Calculations on Sb-121 Moessbauer spectrometry of Mn₂Sb₃O₅I₃ in No. 2 with r2SCAN+rVV10 yield an average Mössbauer isomer shift (IS) referenced to InSb of -4.24 mm/s. With DFT-r2SCAN, we obtain for Sb-121 Moessbauer spectrometry of Ca₂Rh₃CuSb₄ in No. 115 an average Mössbauer isomer shift (IS) referenced to InSb of 1.62 mm/s. Calculations on Sb-121 Moessbauer spectrometry of KAg₂SbS₃ in No. 2 with DFT-r2SCAN yield an average Mössbauer isomer shift (IS) referenced to InSb of -2.94 mm/s. Calculations on Sb-121 Moessbauer spectrometry of HfTi₃Sb₂ in No. 26 with DFT-r2SCAN yield an average Mössbauer isomer shift (IS) referenced to InSb of 2.44 mm/s. Calculations on Sb-121 Moessbauer spectrometry of SrSb₅ in No. 12 with r2SCAN+rVV10 yield an average Mössbauer isomer shift (IS) referenced to InSb of -2.22 mm/s. With r2SCAN+rVV10, we obtain for Sb-121 Moessbauer spectrometry of SrSb₃ in No. 12 an average Mössbauer isomer shift (IS) referenced to InSb of -1.22 mm/s. With r2SCAN+rVV10, we obtain for Sb-121 Moessbauer spectrometry of Y₂CuSb₄ in No. 115 an average Mössbauer isomer shift (IS) referenced to InSb of -0.12 mm/s. With DFT-r2SCAN, we obtain for the 121Sb Mössbauer spectrum of Ti3VSb2(PO4)6 in R3 an average Mössbauer isomer shift (IS) referenced to InSb of -8.70 mm/s. With r2SCAN+rVV10, we obtain for Sb-121 Moessbauer spectrometry of La₄SnSb₂Te in No. 119 an average Mössbauer isomer shift (IS) referenced to InSb of 1.03 mm/s. Calculations on Sb-121 Moessbauer spectrometry of TbCuSb₂ in No. 129 with DFT-r2SCAN yield an average Mössbauer isomer shift (IS) referenced to InSb of 0.20 mm/s. With r2SCAN+rVV10, we obtain for the 121Sb Mössbauer spectrum of Ba2Pt3AuSb4 in P-4m2 an average Mössbauer isomer shift (IS) referenced to InSb of 0.23 mm/s. Calculations on Sb-121 Moessbauer spectrometry of Sb₄Se₃ in No. 166 with r2SCAN+rVV10 yield an average Mössbauer isomer shift (IS) referenced to InSb of -4.97 mm/s. Calculations on Sb-121 Moessbauer spectrometry of La₆BiSb₃As₂ in No. 12 with r2SCAN+rVV10 yield an average Mössbauer isomer shift (IS) referenced to InSb of 1.03 mm/s. Calculations on the 121Sb Mössbauer spectrum of Sb2O2(Se2O5)(SeO3)2 in Pc with DFT-r2SCAN yield an average Mössbauer isomer shift (IS) referenced to InSb of 8.49 mm/s. Calculations on Sb-121 Moessbauer spectrometry of Sr₂AgAu₃Sb₄ in No. 115 with r2SCAN+rVV10 yield an average Mössbauer isomer shift (IS) referenced to InSb of -0.67 mm/s. Calculations on Sb-121 Moessbauer spectrometry of BiSb₅ in No. 9 with r2SCAN+rVV10 yield an average Mössbauer isomer shift (IS) referenced to InSb of -2.56 mm/s. Calculations on Sb-121 Moessbauer spectrometry of LaSb₂ in No. 64 with r2SCAN+rVV10 yield an average Mössbauer isomer shift (IS) referenced to InSb of -0.50 mm/s. With r2SCAN+rVV10, we obtain for Sb-121 Moessbauer spectrometry of Sb₃Te₂S in No. 164 an average Mössbauer isomer shift (IS) referenced to InSb of -5.37 mm/s. Calculations on the 121Sb Mössbauer spectrum of K2Sb2TeSe3 in P1 with r2SCAN+rVV10 yield an average Mössbauer isomer shift (IS) referenced to InSb of -4.51 mm/s. Calculations on the 121Sb Mössbauer spectrum of Sb3TeCl7 in Cm with r2SCAN+rVV10 yield an average Mössbauer isomer shift (IS) referenced to InSb of -7.93 mm/s. Calculations on Sb-121 Moessbauer spectrometry of Co₃CuSb₁₂ in No. 148 with DFT-r2SCAN yield an average Mössbauer isomer shift (IS) referenced to InSb of -1.07 mm/s. Calculations on Sb-121 Moessbauer spectrometry of CsSb₂ in No. 12 with r2SCAN+rVV10 yield an average Mössbauer isomer shift (IS) referenced to InSb of -1.13 mm/s. With r2SCAN+rVV10, we obtain for the 121Sb Mössbauer spectrum of ScSb2S4Br in C2/m an average Mössbauer isomer shift (IS) referenced to InSb of -6.08 mm/s. With r2SCAN+rVV10, we obtain for the 121Sb Mössbauer spectrum of CsKEu2Sb2 in P4mm an average Mössbauer isomer shift (IS) referenced to InSb of 1.18 mm/s. With DFT-r2SCAN, we obtain for Sb-121 Moessbauer spectrometry of Hf₁₀AgSb₅ in No. 97 an average Mössbauer isomer shift (IS) referenced to InSb of 2.50 mm/s. With DFT-r2SCAN, we obtain for Sb-121 Moessbauer spectrometry of ZrSiSb₂ in No. 6 an average Mössbauer isomer shift (IS) referenced to InSb of -0.06 mm/s. Calculations on Sb-121 Moessbauer spectrometry of Y₃Sb₅O₁₂ in No. 217 with DFT-r2SCAN yield an average Mössbauer isomer shift (IS) referenced to InSb of -2.81 mm/s. With r2SCAN+rVV10, we obtain for Sb-121 Moessbauer spectrometry of Sb₂SeSI₂ in No. 6 an average Mössbauer isomer shift (IS) referenced to InSb of -6.30 mm/s. Calculations on Sb-121 Moessbauer spectrometry of BaLaSb₂Se₆ in No. 14 with r2SCAN+rVV10 yield an average Mössbauer isomer shift (IS) referenced to InSb of -5.90 mm/s. With r2SCAN+rVV10, we obtain for Sb-121 Moessbauer spectrometry of Ca₃GaSb₃ in No. 62 an average Mössbauer isomer shift (IS) referenced to InSb of 0.94 mm/s. With r2SCAN+rVV10, we obtain for Sb-121 Moessbauer spectrometry of MnFeSb₆ in No. 12 an average Mössbauer isomer shift (IS) referenced to InSb of -0.71 mm/s. Calculations on the 121Sb Mössbauer spectrum of Ba2Pd4AuSb3 in P-4m2 with DFT-r2SCAN yield an average Mössbauer isomer shift (IS) referenced to InSb of 0.78 mm/s.